PBEsol on HSE06 geometries run on wurtzite AlN (P63mc), Sb on N's site, charge +2, spin 1, about Cs symmetry, nucleus: N with 4 Al at 1.85 to 1.92 Å, 3.15 Å from the atom with the most spin, mean of 2 alike finished: isotropic ¹⁴N hyperfine coupling a = 4.87 MHz, axial ¹⁴N hyperfine coupling b (A∥ = a + 2b) = 2.58 MHz, quadrupole coupling eQVzz/h of ¹⁴N = -0.35 MHz, net spin on the atom (in its Voronoi cell) = 0.100 electrons
r2SCAN on r2SCAN+rVV10 geometries run on TaN(100) (cubic, clean, distorted), C atom (bonded to N and 3 C; one of 2 alike) of intact adsorbed W(NtBu)2(NMe2)2, θ = 0.65 nm⁻² (remark: the thin slab distorts; the surface is metastable, as it has a lower form; at best metastable, as a reacted form is lower; a bond of the surface opens) finished: Bader charge of C (ground state) = 0.50 e, range of the initial-state C 1s shifts over the like atoms (highest less lowest) = 0.34 eV